First-principles data

When cubic Ga12Mn (space group #204) is calculated with HSE12s, the net moment is 0.3 μB per atom.
We ran HISS on the (1 1 0) facet of monoclinic MnLiF4 (space group #14) (8.5 Å film) and found that its net moment is 0.7 μB per atom.
We ran DFT (r2SCAN) on a (101) slab of Mn2TaTi3 (about 11 Å thick (on the ordered crystal's own axes)) and found that its net moment is 0.2 μB per atom.
When the (1 1 0) facet of cubic AlFeMnW (space group #216) (4.1 Å film) is calculated with hybrid DFT (HSE06), the net moment is 1.0 μB per atom.